Task: estimate the HSE06 result for the (010) surface of ZrTaC2 in Pmmn (9.1 Å film) (remark: doubtful: it includes the strain energy of another functional's geometry).
Answer: γ_surf 1.55 J/m^2

Task: estimate the BEEF-vdW result for YZn3(001) surface in Pnma (slab thickness = 9.9 Å) (remark: doubtful: it includes the strain energy of another functional's geometry).
Answer: γ_surf 1.21 J/m^2

Task: estimate the PET-OMat-S (machine-learned potential) result for Zr2Ni2Ag(100) surface in P4/mbm (slab thickness = 10.5 Å).
Answer: γ_surf 1.72 J/m^2

Task: estimate the HSE06 result for SrInAlTe4(100) surface in P4/nbm (slab thickness = 12.4 Å).
Answer: γ_surf 0.17 J/m^2

Task: estimate the r2SCAN result for AgCu2Al(001) surface in Pmmn (slab thickness = 14.0 Å).
Answer: γ_surf 1.08 J/m^2

Q: What does PBEsol give for ordered Rb0.5Li0.5Cl(100) surface in Cmcm (slab thickness = 8.2 Å)?
A: The γ_surf is 0.21 J/m^2.

Q: What does r2SCAN+SOC give for Ag2Cu3Al8(110) surface in Cmmm (slab thickness = 6.8 Å)?
A: The γ_surf is 1.15 J/m^2.

Q: What does PBEsol give for AuAsTe(001) surface in C2/m (slab thickness = 19.7 Å)?
A: The γ_surf is 0.29 J/m^2.

Q: What does PBEsol give for TiVO4(010) surface in Pmc2_1 (slab thickness = 8.7 Å)?
A: The γ_surf is 1.43 J/m^2.

Task: estimate the BEEF-vdW result for CaIrGaAl(11-20) surface in R3m (slab thickness = 8.5 Å) (remark: doubtful: it includes the strain energy of another functional's geometry).
Answer: γ_surf 1.19 J/m^2

Task: estimate the HSE06 result for Cr3Si4(110) surface in I4/mmm (slab thickness = 6.4 Å) (remark: doubtful: it includes the strain energy of another functional's geometry).
Answer: γ_surf 2.09 J/m^2

Task: estimate the r2SCAN result for LiCaAs(100) surface in P4/nmm (slab thickness = 10.5 Å).
Answer: γ_surf 0.94 J/m^2